| Compound | Symmetry | Method | L* value | CIELAB a* (+ red, − green) | CIELAB yellow-blue coordinate b* | C* (CIELAB color) |
|---|---|---|---|---|---|---|
| PdPt3Al4 | R3 | r²SCAN | 75 | 6 | 0.00 | 6 |
| CaY2Ga2 | P4/mbm | r²SCAN | 80 | -1 | 19 | 19 |
| Sr2Au | Cmc2_1 | r²SCAN | 85 | -3 | 8 | 9 |
| ScCu | Cmcm | r²SCAN | 78 | 4 | 13 | 13 |
| CaPtInSn | Amm2 | r²SCAN | 77 | 1 | 0.00 | 1 |
| ScRhIrSn | I-4m2 | r²SCAN | 74 | 4 | 2 | 4 |
| Mg6Zn2Sn | Immm | r²SCAN | 91 | 0.00 | -1 | 1 |
| C8H24Br3N4O4Pd | C2 | r2SCAN+rVV10 | 34 | 15 | -2 | 15 |
| LaNi2Zn10 | Fmmm | r²SCAN | 84 | -2 | 0.00 | 2 |
| BaAg4Si2 | Cmmm | r²SCAN | 77 | -2 | 5 | 6 |
| Ag3In | I4/mmm | r²SCAN | 91 | 1 | 6 | 6 |
| Zr3Sn | Pm-3m | r²SCAN | 75 | 2 | -6 | 7 |
| Sr3Ir4Al4 | I-43m | r²SCAN | 71 | 3 | -3 | 4 |
| Ba2SrPt2 | P4/mbm | r²SCAN | 67 | -3 | -4 | 5 |
| TmCo6Ge6 | P6/mmm | r²SCAN | 74 | 0.00 | -1 | 1 |
| HfMn4Sn | F-43m | r²SCAN | 80 | -1 | 4 | 4 |
| CaCu2P4 | Fddd | r²SCAN | 71 | -3 | -2 | 4 |
| Ni6GeSi | P4/mmm | r²SCAN | 82 | 0.00 | 7 | 7 |
| Y2Ru | I4/mmm | r2SCAN+rVV10 | 75 | 1 | 5 | 5 |
| Au4InBi2Sb | I4/mmm | r2SCAN+rVV10 | 93 | 2 | 0.00 | 2 |
| SrIr3Si7 | R-3c | r²SCAN | 71 | 3 | -3 | 4 |
| AuHf4S8 | F-43m | r²SCAN | 64 | -6 | -8 | 10 |
| Ag5As | Cmmm | r²SCAN | 84 | -2 | 8 | 8 |
| Sc4Ni2InSi4 | C2/m | r²SCAN | 75 | 2 | 4 | 4 |
| BaAuGa3 | Cmcm | r²SCAN | 78 | 3 | 1 | 3 |
| NbMnCo | Imma | r²SCAN | 82 | -2 | 1 | 2 |
| Hf6Ni2S | C2/m | r²SCAN | 76 | -1 | 3 | 3 |
| Zr6NiC4 | Cmcm | r²SCAN | 71 | 0.00 | 0.00 | 1 |
| Sc3HfRh2 | Pmc2_1 | r²SCAN | 75 | 0.00 | 1 | 1 |
| NiPdCuGa | I-4m2 | r²SCAN | 79 | 2 | -1 | 3 |
| TaMo4Si3 | I4/mcm | r²SCAN | 79 | -1 | 5 | 6 |
| La5Pb3I | P6_3/mcm | r²SCAN | 74 | -3 | 5 | 6 |